Simulation summary

1. SiH2FI + HF → SiH2F2 + HI (gas-phase protonolysis): ωB97X-D3(BJ) Si–I interatomic distance for the bond that reacts in the first reactant 2.41 Å, Mayer bond order of the reacting Si-I bond in the first reactant 1.18, Hirshfeld charge q_Si in reactant 1 0.39 e, R_H–F (reacting bond in reactant 2) 0.93 Å, Mayer bond index for the H-F bond that reacts in the second reactant 0.97